DFT-r2SCAN run on vlodavetsite (Ca2Al(SO4)2ClF2·4H2O), (100) facet, O-terminated, with O2H2 beneath finished: outward relaxation of surface O atoms relative to the slab center = -0.18 Å